{"formula": "bare α-quartz SiO2(0001), closed by siloxane bridges", "case": "etch step (*O)2SiF2 + HCl(g) → (*O)SiClF2 + *OH (HCl breaking the Si-O back bond; once the site has reacted with 2 HF), 1.44 nm² cell", "xc": "HSE06-D3(BJ)//r2SCAN+rVV10 with a ωB97M-V cluster correction", "remark": "r2SCAN+rVV10 missed its lab check on barriers", "Ea (from the adsorbed state) [eV]": 1.39, "energy of the transition state with respect to the infinitely separated reactants [eV]": 1.15, "ΔE‡_rev [eV]": 0.89, "overall activation barrier ΔE‡ (largest uphill difference between any state and a subsequent one) [eV]": 1.39}
{"formula": "bare silicon (111) surface, 2×2 adatom–rest-atom reconstruction", "case": "etch step CHF3(g) → CF2 (on 2 Si) + F (on 1 Si) + H (on 1 Si), with the surface's Si-Si parted (CHF3 breaking its C-F bond), 1.54 nm² slab cell", "xc": "r2SCAN+rVV10", "remark": "not checked against measurements", "Ea from the adsorbed state [eV]": 0.94, "ETS − E_separated reactants [eV]": 0.66, "backward reaction barrier [eV]": 3.55, "Ea,overall (largest rise from any state to a later one) [eV]": 0.94}
{"formula": "otherwise Cl-terminated Ge(001)-(2×1)", "case": "reaction GeCl2(g) → GeCl2* (addition to dangling bonds; the Ge atom bridges the two sites) at the two atoms of one dimer (bare Ge and bare Ge), in-plane supercell area 2.56 nm²", "xc": "r2SCAN+rVV10", "remark": "this method missed its lab check on barriers; no saddle was found; the barrier from the intact adsorbed state is unknown", "activation barrier relative to the start of the reaction pathway [eV]": 0.00}
{"formula": "bare a-Al2O3 slab", "case": "ligand transfer O* + COF2 → O-COF* + F*, which hands F to a top Al atom (originally bonded to 3 O), 1.11 nm² slab cell", "xc": "r2SCAN+rVV10", "remark": "not checked against measurements; a higher saddle may lie on the way; one patch of a glass that a learned potential made; the saddle covers only a later part of the step", "Ea from the adsorbed state [eV]": 0.30, "ETS − E_separated reactants [eV]": -1.14}
{"formula": "amorphous Si3N4 surface terminated with 4.3 NH2 and 4.3 NH per nm²", "case": "etch step (*N)2(*NH)Si(NH2) + HF(g) → (*N)2(*NH)SiF + NH3(g) (HF replacing NH2), reacting Si initially has N nearest neighbors at 1.71, 1.71, 1.81 and 1.85 Å and loses its bond to the one at 1.71 Å, 1.16 nm² cell", "xc": "rev-vdW-DF2//r2SCAN+rVV10", "remark": "r2SCAN+rVV10 missed its lab check on barriers; a proton is already shared or passed in the adsorbed state; its edge-sharing tetrahedra may be unusually reactive; one patch of a glass that a learned potential made; one site of one small amorphous model; other bonds change too; the surface is metastable, as it has a lower form", "Ea (from the adsorbed state) [eV]": 1.03}